Simulation summary

According to r²SCAN, cadmium diffusion via vacancies in titanium (P63/mmc) (on Ti's site, paired with a vacancy of Ti) (remark: a structure wasn't relaxed in its final electronic state) has a Cd magnetic moment in the lowest-energy configuration of 0.03 μ_B, a relaxation volume in the lowest-energy state of -3.1 Å3 and a closest Cd-Ti contact in the lowest-energy structure of 2.88 Å.